Simulation summary

Calculations on Y2ZnTiO6 (space group R-3) with DFT-PBEsol yield a hole effective mass (harmonic mean over directions) of 1.012 m_0, a Hill shear modulus of 51.25 GPa, a Hill-averaged Young's modulus of 135.6 GPa, a second-order elastic constant C11 of 270.6 GPa and a second-order elastic constant C12 of 155.6 GPa. With PBEsol+D3, we obtain for tetragonal Ga₂GeSe (space group I4̄2d, tetragonal) (remark: doubtful) a hole effective mass (harmonic mean over directions) of 0.080 m_0.